1. L21 Au2HfIn(110) surface, outermost layer Au2HfIn, subsurface Au2HfIn: r²SCAN perpendicular relaxation of the outermost gold atoms away from the slab's central plane 0.03 Å, perpendicular relaxation of the outermost hafnium atoms away from the slab's central plane -0.19 Å, perpendicular relaxation of the outermost indium atoms away from the slab's central plane 0.29 Å